Simulation summary

Compound & Symmetry & Theory & Wavelength of the reflectance dip [nm] & dip reflectivity R$_{dip}$ [%] \\
\hline
ZrTa3N6 & P21/m & r2SCAN & 700 & 27 \\
YPdPt4 & F-43m & r2SCAN & 670 & 57 \\
tetragonal RhCo$_{2}$Ti$_{5}$Zr$_{2}$ & P4/mbm, No. 127 & r2SCAN & 480 & 53 \\
orthorhombic AgNi$_{2}$Sr$_{2}$ & Immm, No. 71 & r2SCAN & 560 & 49 \\
Y5Mo2C7 & Cmmm & r2SCAN & 700 & 39 \\
monoclinic Ga$_{8}$Ag$_{2}$Ir & C2/m, No. 12 & r2SCAN & 690 & 63 \\
hexagonal Ga$_{4}$Sc$_{3}$Ge$_{2}$ & P-62m, No. 189 & r2SCAN & 480 & 51 \\
monoclinic Th$_{2}$CoBr$_{2}$ & C2/m, No. 12 & r²SCAN+rVV10 & 670 & 26 \\
orthorhombic AuNiLa$_{2}$ & Pmc2$_{1}$, No. 26 & r2SCAN & 480 & 51 \\
full-Heusler AlFeCo$_{2}$ & - & r2SCAN & 430 & 52 \\
tetragonal Ga$_{4}$Zn$_{3}$Ba & P4/mmm, No. 123 & r2SCAN & 600 & 59 \\
LaNiGa2Al4 & P4/mmm & r2SCAN & 620 & 51 \\